{"formula": "Co2AgAl4 intermetallic", "sg": "R-3m", "case": "(11-20) face, 5.6-Å-thick slab", "xc": "PBEsol", "average nearest-neighbor distance ⟨dNN⟩ [Å]": 2.406, "slab thickness between the outermost nuclei [Å]": 4.463, "closest atom–atom distance [Å]": 2.312}